DFT results

elementary step *Zn(acac) → *Zn + *acac over Ni(111), acac: acetylacetonate by harmonic transition-state theory on RPBE//rev-vdW-DF2 → log10 k$_{fwd}$ (s⁻¹) at 200 °C -3.6, log10 k$_{fwd}$ (s⁻¹) at 300 °C -1.0, log10 k$_{fwd}$ (s⁻¹) at 400 °C 0.9, log10 k$_{b}$ (s⁻¹ per site, unit coverages) at 300 °C 10.0
the reaction SiBrCl2* → SiBrCl* + Cl* on Si/Ti-terminated C54-TiSi2(131) (axes a < b < c) by harmonic transition-state theory on r²SCAN+rVV10//rev-vdW-DF2 (remark: the same calculation in rev-vdW-DF2 missed its lab check on barriers) → log10 k$_{fwd}$ (s⁻¹) at 200 °C 10.2, log10 k$_{fwd}$ (s⁻¹) at 300 °C 10.6, log10 k$_{fwd}$ (s⁻¹) at 400 °C 10.9, log10 k$_{b}$ (s⁻¹ per site, unit coverages) at 300 °C -1.4
ring-opening reaction of cyclo[CCCH$_{2}$CHCHCHCHCH]* to adsorbed CH$_{2}$CHCHCHCHCHCC over Cu(111) by harmonic transition-state theory on optB88-vdW//rev-vdW-DF2 (remark: the same calculation in rev-vdW-DF2 missed its lab check on barriers) → log10 k$_{fwd}$ (s⁻¹) at 200 °C 7.1, log10 k$_{fwd}$ (s⁻¹) at 300 °C 8.3, log10 k$_{fwd}$ (s⁻¹) at 400 °C 9.2, log10 k$_{b}$(300 °C) in s⁻¹, backward reaction 7.2
reaction Al(MeCp)I2* → Al(MeCp)I* + I* on Al/Sc-terminated Al3Sc(111) by harmonic transition-state theory on RPBE//rev-vdW-DF2 → log10 k$_{fwd}$ (s⁻¹) at 200 °C 10.9, log10 k$_{fwd}$ (s⁻¹) at 300 °C 11.2, log10 k$_{fwd}$ (s⁻¹) at 400 °C 11.3, log10 of the probability of reaction per surface impingement from the gas at 300 °C -0.2
surface reaction Ru(acac)(CO)(ads) → Ru(CO)(ads) + acac(ads) on Ru(0001), acac: acetylacetonate by harmonic transition-state theory on rev-vdW-DF2 (remark: this method missed its lab check on barriers; DFT didn't follow the whole path) → log10 k$_{fwd}$ (s⁻¹) at 200 °C 4.1, log10 k$_{fwd}$ (s⁻¹) at 300 °C 5.3, log10 k$_{fwd}$ (s⁻¹) at 400 °C 6.2, log10 k$_{b}$ (s⁻¹ per site, unit coverages) at 300 °C 7.5
surface reaction IrCl(CO)$_{2}$* → Ir(CO)$_{2}$* + Cl* on the Si-terminated IrSi(011) surface (axes b < a < c) by harmonic transition-state theory on r²SCAN+rVV10//rev-vdW-DF2 (remark: the same calculation in rev-vdW-DF2 missed its lab check on barriers) → log10 k$_{fwd}$ (s⁻¹) at 200 °C 5.4, log10 k$_{fwd}$ (s⁻¹) at 300 °C 6.7, log10 k$_{fwd}$ (s⁻¹) at 400 °C 7.6, log10 k$_{b}$ (s⁻¹ per site, unit coverages) at 300 °C 0.1
dissociation of adsorbed SiH$_{3}$F into SiH$_{3}$* and F* on Si-terminated NbSi$_{2}$(10$\bar{1}$2) by harmonic transition-state theory on rev-vdW-DF2 (remark: this method missed its lab check on barriers) → log10 k$_{fwd}$ (s⁻¹) at 200 °C 7.1, log10 k$_{fwd}$ (s⁻¹) at 300 °C 8.1, log10 k$_{fwd}$ (s⁻¹) at 400 °C 8.8, log10 k$_{b}$ (s⁻¹ per site, unit coverages) at 300 °C 7.3, log10 of the probability of reaction per surface impingement from the gas at 300 °C -0.4
CCCC* → 2 C2* on Al-terminated Al$_{3}$Ti(110) by harmonic transition-state theory on r²SCAN+rVV10//rev-vdW-DF2 (remark: the same calculation in rev-vdW-DF2 missed its lab check on barriers) → log10 k$_{fwd}$ (s⁻¹) at 200 °C 4.8, log10 k$_{fwd}$ (s⁻¹) at 300 °C 6.4, log10 k$_{fwd}$ (s⁻¹) at 400 °C 7.5, log10 k$_{b}$ (s⁻¹ per site, unit coverages) at 300 °C 6.7